Substitutional tungsten on the titanium site (W(Ti)) (site 5 of 5) in Hf2ZrTi5N8 (space group R3m) (6.67% W substitution) was studied in DFT (r2SCAN), where its DOS near EF (about ±0.4 eV) equals 0.378 states/eV per atom.

Co2GaGe2 (space group P-3m1) was studied in DFT (PBEsol) (remark: without LO-TO splitting), where its highest-frequency Γ mode without LO–TO splitting equals 308 cm-1.

The (110) surface of V3Al (space group P4/mmm) (8.6 Å film) was studied in DFT (r2SCAN), where its DOS near EF (about ±0.2 eV) equals 1.003 states/eV per atom.

Substitutional aluminum on the zinc site (Al(Zn)) (14-fold site) in Pd4Zn2GaSn (space group P4/mmm) (1 out of 8) was studied in DFT (r2SCAN), where its unit-cell edge length a equals 4.322 angstrom, its c-axis length equals 6.455 angstrom, its average distance from the impurity site to the 14 nearest atoms equals 2.889 angstrom and its ΔV/V (per-atom volumes) equals 0.168 %.

Ca4Ga2Al (space group R-3m) was studied in DFT (PBEsol), where its DOS near EF (about ±0.4 eV) equals 0.621 states/eV per atom.

Within r²SCAN+rVV10, Ag substituting for In in YCo2In (space group Pmma) (1 in 8) (remark: doubtful) is found to have a net magnetic moment of the simulation cell (spin only) of 26.77 Bohr magnetons.

Pt substituting for Ir in YIrSn (space group Pnma) (1 in 8) was studied in DFT (r2SCAN), where its DOS near EF (about ±0.4 eV) equals 0.533 states/eV per atom.

Fe substituting for Mn in CrMnPd6 (space group P4/mmm) (1 in 4) was studied in r²SCAN+rVV10, where its substitution energy E_sub equals 0.87 eV.

Pb substituting for P (site 5 of 7) in Ag3P11 (space group Cm) (1 in 22) was studied in rev-vdW-DF2 (remark: doubtful: it includes the strain energy of another functional's geometry), where its substitution energy E_sub equals 1.01 eV.

Within HISS, Cu3Au5In (space group Imm2) is found to have a mean atomic volume of 16.2 Å³ per atom.

A neutral vacant indium site (Va(In)) (site 1 of 2) in Zr4AuIn3 (space group P4/mmm) (32-atom host supercell, chemical potentials taken from the elemental phases) was studied in PET-OMAD-S (machine-learned potential), where its defect formation enthalpy ΔHf equals 2.48 eV.

Fe2Co2Ni (space group R3m) was studied in AM05, where its net magnetization equals 1.78 Bohr magnetons per atom.

The (1 0 0) face of Ti4VIr3 (space group I4/mmm) (slab thickness = 4.3 Å) was studied in DFT (r2SCAN), where its E_vac − EF equals 4.34 eV.

Within hybrid DFT (HSE06), a neutral tantalum antisite on the silicon site (Ta(Si)) (site 3 of 4) in TaSi2C3 (space group Cm) (36-atom host supercell, chemical potentials taken from the elemental phases) (remark: doubtful: it includes the strain energy of another functional's geometry) is found to have a defect formation enthalpy ΔHf of 0.37 eV.

A neutral palladium antisite on the hafnium site (Pd(Hf)) (next to 6 Hf, 4 Pd and 5 Si) in Hf3PdNiSi3 (space group Amm2) (48-atom host supercell, chemical potentials taken from the elemental phases) was studied in r²SCAN+SOC (remark: doubtful: it includes the strain energy of another functional's geometry), where its defect formation enthalpy ΔHf equals 1.53 eV.

Within DFT (PBEsol), Ni4Mn3Fe (space group I4/mmm) (remark: doubtful) is found to have a c-axis length of 6.442 angstrom.